* Mg2Cd2ZnS5 (space group Cm): SevenNet-l3i5 (machine-learned potential) volume 24 Å³ per atom
* PbCd4SeTe4 (space group Fmmm): PBEsol volume 27 Å³ per atom
* MgCdZr6 (space group Cmmm): SevenNet-0 (machine-learned potential) volume 23 Å³ per atom
* Ga3Al2P4Sb (space group Cm): r2SCAN volume 22 Å³ per atom